DFT results

With PBE, we obtain for orthorhombic AuPt2CsTe4 in Cmmm, #65 a volume of 41 Å³/atom.